Simulation summary

Formula & Functional & Remark & Sharvin-corrected specific resistance [fΩ m²] & Mean electron reflectance [%] & Area-normalized Landauer conductance [×10¹⁵ S/m²] \\
\hline
[1-10] symmetric tilt grain boundary Σ9(114) in fcc iridium & PBEsol + Landauer transport & the same calculation in r2SCAN missed its lab check; a lower structure may exist & 0.547 & 53.0 & 0.9695 \\